DFT results

Task: estimate the ωB97M-V//PBE0-D3(BJ) result for the gas-phase reaction BMe3 + NH3 → BMe2(NH2) + CH4 (remark: not checked against measurements; the barrier from the reactants' complex may be much higher).
Answer: activation enthalpy at 298 K (one step, from separated reactants) 95.1 kJ/mol, Gibbs energy of activation at 298 K and 1 bar (one step, from separated reactants) 145 kJ/mol, Gibbs energy of activation at 500 K and 1 bar (one step, from separated reactants) 177 kJ/mol and Gibbs energy of activation at 700 K and 1 bar (one step, from separated reactants) 208 kJ/mol